Ca$_6$Al$_2$NF (Fm-3m, No. 225) was studied in DFT-r2SCAN, where its bare intraband plasma frequency ħω_p equals 3.57 eV, its lowest-energy plasmon equals 1.19 eV, its transparency window width above the plasmon energy equals 0.00 eV, its α$_s$ (opaque sample) equals 60 %, its VLT (10 nm film) equals 46 % and its avg. Im ε$_{inter}$ for λ from 800 to 2500 nm equals 1.6.
Within DFT-r2SCAN, La$_5$Sn$_3$N (C2/m, No. 12) is found to have a plasma frequency ω$_p$ of 0.70 eV, a Fermi-surface rms average of v$_F$ of 1.63 ×10⁵ m/s, a product of resistivity and mean free path of 183 ×10⁻¹⁶ Ω m², a lowest Drude plasma frequency of 0.63 eV, an ω$_p$,max of 0.77 eV and a best-axis ρλ of 152 ×10⁻¹⁶ Ω m².